Computed values

When monoclinic PtAg₅ intermetallic in No. 6 is calculated with r2SCAN-L, the density of states within about 0.4 eV of the Fermi level is 0.302 states/eV per atom.
We ran DFT (r2SCAN) on Zn substituting for Ag in AgBC4N4 in P-43m (25% Zn) and found that its net spin moment of the cell is 1 μB and its largest spin moment on one atom is 0.032 μB.
When rhombohedral CrSb₃S₈ in No. 166 is calculated with r2SCAN+rVV10+SOC, the density of states within about 0.4 eV of the Fermi level is 0.283 states/eV per atom, the largest spin moment on one atom is 2.705 μB and the largest orbital moment on one atom, in size is 0.018 μB.
When rhombohedral Co₂NiCu intermetallic in No. 160 is calculated with DFT (r2SCAN), the density of states within about 0.2 eV of the Fermi level is 0.786 states/eV per atom, the mean Fermi velocity is 3.641 10⁵ m/s, the spin polarisation near the Fermi level is -65.03 % and the largest spin moment on one atom is 1.900 μB.
We ran DFT (r2SCAN) on the point defect Mn_Pd in orthorhombic zirconium palladium silicide ZrPdSi in No. 62 (site fraction 1/8) and found that its net spin moment of the cell is 3.053 μB and its largest spin moment on one atom is 3.366 μB.
When the (110) face of tetragonal RhPd₄Ni₄ intermetallic in No. 139 (5.6 Å thin film) is calculated with DFT (r2SCAN), the work function is 4.74 eV.
We ran hybrid DFT (HSE06) on the (010) monoclinic lanthanum scandium nickel sulfide LaScNiS₃ surface in No. 11 (7.5 Å thin film) and found that its computed band gap is 1.02 eV.
When the (001) face of orthorhombic Sr₃MgIn intermetallic in No. 63 (8.7 Å thin film) is calculated with DFT (r2SCAN), the mean distance to the nearest neighbour is 3.496 Å, the distance between the film's outermost nuclei is 6.048 Å and the shortest distance between two atoms is 3.421 Å.
When Li substituting for Cu in NbRh2Cu in P4/mmm (1 in 8) is calculated with DFT-PBEsol, the density of states within about 0.4 eV of the Fermi level is 0.317 states/eV per atom.
When a neutral Ta-on-Ni antisite in TaCo2Ni in P4/mmm (32-atom cell) is calculated with DFT (r2SCAN), the density of states within about 0.4 eV of the Fermi level is 0.481 states/eV per atom, the spin polarisation near the Fermi level is -31.89 %, the net spin moment of the cell is 9.528 μB and the largest spin moment on one atom is 0.765 μB.
We ran DFT-PBEsol on cubic HfZrMoZn intermetallic in No. 216 and found that its bulk modulus is 146 GPa.
We ran PBEsol+DMFT on the point defect V_O⁰ in tetragonal barium zirconium iron oxide Ba₂ZrFeO₆ in No. 139 (simulation box of 30 atoms) and found that its largest lasting moment of a d shell in the paramagnet is 4.633 μB and its largest instantaneous moment of a d shell is 4.666 μB.